Calculations on cubic SmO [F-43m, No. 216] (at 12 GPa) with PW91 yield a density of states within about 0.2 eV of the Fermi level of 3.448 states/eV per atom, a mean Fermi velocity of 0.307 10⁵ m/s, a spin polarisation near the Fermi level of 99.22 % and a largest spin moment on one atom of 5.507 μB.
With SCAN, we obtain for hexagonal Cr2CN [P-6m2, No. 187] a density of states within about 0.2 eV of the Fermi level of 0.461 states/eV per atom.
Calculations on monoclinic ZrTiGeSi3 [C2, No. 5] (-3% biaxial strain in (001), no Poisson relaxation) with r2SCAN meta-GGA yield a density of states within about 0.2 eV of the Fermi level of 0.327 states/eV per atom.
With GGA-PBEsol, we obtain for ThFe2 [Fd-3m] (spins ferromagnetic) a density of states within about 0.2 eV of the Fermi level of 1.352 states/eV per atom, a spin polarisation near the Fermi level of -53.22 % and a largest spin moment on one atom of 1.648 μB.
With DFT-LDA, we obtain for GeGa2Se2Te2 [R-3m] a density of states within about 0.2 eV of the Fermi level of 0.418 states/eV per atom.
Calculations on AlPb2PS6 [Fm-3m] with GGA-PBEsol yield a density of states within about 0.2 eV of the Fermi level of 0.584 states/eV per atom.
Calculations on tetragonal CuSnO2 [P4mm, No. 99] with LDA+U yield a density of states within about 0.2 eV of the Fermi level of 0.416 states/eV per atom and a mean Fermi velocity of 3.347 10⁵ m/s.
Calculations on PtSeTe [P3m1] with SCAN yield a density of states within about 0.2 eV of the Fermi level of 0.279 states/eV per atom.
With r2SCAN meta-GGA, we obtain for antiperovskite La3InN [Pm-3m, No. 221] a density of states within about 0.2 eV of the Fermi level of 0.426 states/eV per atom.
Calculations on InBi [F-43m] (+3% biaxial strain in the (110) plane) with DFT-LDA (remark: doubtful) yield a density of states within about 0.2 eV of the Fermi level of 0.121 states/eV per atom and an energy relative to the unstrained cell of 11.91 meV/atom.
With GGA-PBE, we obtain for orthorhombic MoAg [Cmmm, No. 65] (ε = +2% along [001], all other strain components zero) a density of states within about 0.2 eV of the Fermi level of 0.694 states/eV per atom and a mean Fermi velocity of 5.490 10⁵ m/s.
Calculations on η-Hf3N2 (+1% uniaxial deformation along [0001]) with PW91 yield a density of states within about 0.2 eV of the Fermi level of 0.323 states/eV per atom.
With GGA-PBE, we obtain for hexagonal tantalum diselenide (TaSe2) [P6_3/mmc, No. 194] (+0.75% (0001) biaxial strain) a density of states within about 0.2 eV of the Fermi level of 0.818 states/eV per atom.
With GGA-PBE, we obtain for orthorhombic Cd3AsBi [Cmme, No. 67] a density of states within about 0.2 eV of the Fermi level of 0.347 states/eV per atom.
Calculations on GdCuSb2 [P4/nmm] (-1% biaxial strain in the (100) plane) with GGA-PBE yield a density of states within about 0.2 eV of the Fermi level of 0.369 states/eV per atom, a spin polarisation near the Fermi level of -14.92 %, a largest spin moment on one atom of 6.743 μB, an energy relative to the unstrained cell of 1.705 meV/atom and a mean in-plane stress, positive in tension of -1.089 GPa.
Calculations on Ti2MnFe [P4/mmm] (+2.25% biaxial strain in the (001) plane) with PBE+D2 yield a density of states within about 0.2 eV of the Fermi level of 0.630 states/eV per atom, a mean Fermi velocity of 3.806 10⁵ m/s, a spin polarisation near the Fermi level of -52.35 % and a largest spin moment on one atom of 0.818 μB.
Calculations on cubic copper (Cu) [Fm-3m, No. 225] with WC yield a density of states within about 0.2 eV of the Fermi level of 0.309 states/eV per atom and a mean Fermi velocity of 10.73 10⁵ m/s.
Calculations on MgNbSc2 [Pmm2] (at 8 GPa) with GGA-PBEsol yield a density of states within about 0.2 eV of the Fermi level of 1.129 states/eV per atom.
Calculations on delta′-dititanium nitride (-2.4% (001) biaxial strain) with GGA-PBEsol yield a density of states within about 0.2 eV of the Fermi level of 0.376 states/eV per atom, an energy relative to the unstrained cell of 23.82 meV/atom and a mean in-plane stress, positive in tension of -13.56 GPa.
With GGA-PBE, we obtain for monoclinic Zr2Ti3N5 [C2/m, No. 12] (+2.4% uniaxial deformation along [001]) a density of states within about 0.2 eV of the Fermi level of 0.429 states/eV per atom, an energy relative to the unstrained cell of 6.456 meV/atom and a uniaxial stress, positive in tension of 8.184 GPa.
Calculations on Os [P63/mmc] with GGA-PBE yield a density of states within about 0.2 eV of the Fermi level of 0.602 states/eV per atom, a mean Fermi velocity of 7.680 10⁵ m/s, a Drude plasma energy (mean over directions) of 8.353 eV, a Drude plasma energy (in the basal plane) of 7.869 eV, a Drude plasma energy (along c) of 9.246 eV and a resistivity times mean free path, ρλ (mean over directions) of 5.592 10⁻¹⁶ Ω m².
With optB86b-vdW, we obtain for cubic BaHg [Pm-3m, No. 221] (+1% (001) biaxial strain) a density of states within about 0.2 eV of the Fermi level of 0.707 states/eV per atom, a mean Fermi velocity of 6.619 10⁵ m/s, an energy relative to the unstrained cell of 1.014 meV/atom and a mean in-plane stress, positive in tension of 0.550 GPa.
Calculations on rhombohedral Mg2AuCu3 [R-3m, No. 166] (+1.5% biaxial strain in (0001), no Poisson relaxation) with GGA-PBE yield a density of states within about 0.2 eV of the Fermi level of 0.424 states/eV per atom, an energy relative to the unstrained cell of 4.245 meV/atom and a mean in-plane stress, positive in tension of 2.964 GPa.
Calculations on C15 ZrCo2 [Fd-3m] with GGA-PBEsol yield a density of states within about 0.2 eV of the Fermi level of 1.314 states/eV per atom and a largest spin moment on one atom of 0.001 μB.